Compound	Symmetry	Functional	Result
Y6Cu11O24	P-1	r2SCAN+U	phonon mean free path at 50% cumulative lattice thermal conductivity at 300 K (BTE, r2SCAN+U) 88.6 nm; four-phonon scattering fraction for heat-carrying modes at 300 K from the Boltzmann transport equation with r2SCAN+U 3.0 %
Mg₃VO₄	P2/c	r2SCAN+U	phonon mean free path at 50% cumulative lattice thermal conductivity at 300 K (BTE, r2SCAN+U) 43.8 nm; proportion of heat-carrying phonon scattering due to four-phonon processes at T = 300 K in r2SCAN+U 6 %
LaNiO₂(O₂)	P1̄	r2SCAN+U	phonon mean free path at 50% cumulative lattice thermal conductivity at 300 K (BTE, r2SCAN+U) 19.6 nm; four-phonon scattering fraction for heat-carrying modes at 300 K from the Boltzmann transport equation with r2SCAN+U 7.3 %
monoclinic CuO	C2/c	r2SCAN+U	phonon mean free path at 50% cumulative lattice thermal conductivity at 300 K (BTE, r2SCAN+U) 70.0 nm; four-phonon scattering fraction for heat-carrying modes at 300 K from the Boltzmann transport equation with r2SCAN+U 7.5 %; enhancement of lattice thermal conductivity by isotopic purification at 300 K (r2SCAN+U) 2.8 %
CoFe3(PO4)4	Pm	r2SCAN+U	phonon mean free path at 50% cumulative lattice thermal conductivity at 300 K (BTE, r2SCAN+U) 43.3 nm; four-phonon scattering fraction for heat-carrying modes at 300 K from the Boltzmann transport equation with r2SCAN+U 4.1 %
CaNi₂(VO)₂(PO₄)₄	Pmc2₁	r2SCAN+U	phonon mean free path at 50% cumulative lattice thermal conductivity at 300 K (BTE, r2SCAN+U) 14.1 nm; four-phonon scattering fraction for heat-carrying modes at 300 K from the Boltzmann transport equation with r2SCAN+U 13.8 %
BaZnMoF₇	P2₁/c	r2SCAN+U	phonon mean free path at 50% cumulative lattice thermal conductivity at 300 K (BTE, r2SCAN+U) 14.9 nm; four-phonon scattering fraction for heat-carrying modes at 300 K from the Boltzmann transport equation with r2SCAN+U 9.9 %
ilmenite-type MgMnO₃	-	r2SCAN+U	phonon mean free path at 50% cumulative lattice thermal conductivity at 300 K (BTE, r2SCAN+U) 59.3 nm; four-phonon scattering fraction for heat-carrying modes at 300 K from the Boltzmann transport equation with r2SCAN+U 3.8 %; enhancement of lattice thermal conductivity by isotopic purification at 300 K (r2SCAN+U) 1.4 %
Ba₂SrY₂Cu₂PtO₁₀	C2/m	r2SCAN+U	phonon mean free path at 50% cumulative lattice thermal conductivity at 300 K (BTE, r2SCAN+U) 23.7 nm; four-phonon scattering fraction for heat-carrying modes at 300 K from the Boltzmann transport equation with r2SCAN+U 6.9 %
Zn₂Ni₁₁O₁₃	Immm	r2SCAN+U	phonon mean free path at 50% cumulative lattice thermal conductivity at 300 K (BTE, r2SCAN+U) 183.1 nm; four-phonon scattering fraction for heat-carrying modes at 300 K from the Boltzmann transport equation with r2SCAN+U 6.3 %; enhancement of lattice thermal conductivity by isotopic purification at 300 K (r2SCAN+U) 2.6 %
V₃O₇	C2/c	r2SCAN+U	phonon mean free path at 50% cumulative lattice thermal conductivity at 300 K (BTE, r2SCAN+U) 20.5 nm; four-phonon scattering fraction for heat-carrying modes at 300 K from the Boltzmann transport equation with r2SCAN+U 12.6 %; fraction of bulk lattice thermal conductivity retained at a grain size of 50 nm (300 K, r2SCAN+U) 69 %
α-Fe₂SiO₄	-	r2SCAN+U	phonon mean free path at 50% cumulative lattice thermal conductivity at 300 K (BTE, r2SCAN+U) 16.6 nm; four-phonon scattering fraction for heat-carrying modes at 300 K from the Boltzmann transport equation with r2SCAN+U 10.0 %
AgMnF₆	P1̄	r2SCAN+U	phonon mean free path at 50% cumulative lattice thermal conductivity at 300 K (BTE, r2SCAN+U) 10.6 nm; four-phonon scattering fraction for heat-carrying modes at 300 K from the Boltzmann transport equation with r2SCAN+U 21.3 %
CuHg3O4	P21/c	r2SCAN+U	phonon mean free path at 50% cumulative lattice thermal conductivity at 300 K (BTE, r2SCAN+U) 9.0 nm; four-phonon scattering fraction for heat-carrying modes at 300 K from the Boltzmann transport equation with r2SCAN+U 11.0 %
MgNiO₂	I4₁/amd	r2SCAN+U	phonon mean free path at 50% cumulative lattice thermal conductivity at 300 K (BTE, r2SCAN+U) 417.5 nm; four-phonon scattering fraction for heat-carrying modes at 300 K from the Boltzmann transport equation with r2SCAN+U 5.8 %
CaCo₅O₁₀	P1̄	r2SCAN+U	phonon mean free path at 50% cumulative lattice thermal conductivity at 300 K (BTE, r2SCAN+U) 41.6 nm; four-phonon scattering fraction for heat-carrying modes at 300 K from the Boltzmann transport equation with r2SCAN+U 4.1 %